{"formula": "NiPdSi2(001) surface", "sg": "P21", "case": "9.3 Å film", "xc": "PBEsol", "surface energy [J/m²]": 0.8}
{"formula": "B2 KCl(110) surface", "case": "10.6 Å film", "xc": "r2SCAN", "surface energy [J/m²]": 0.2, "observed": "KCl (Fm-3m): mean surface energy = 0.11 J/m² (298 K)"}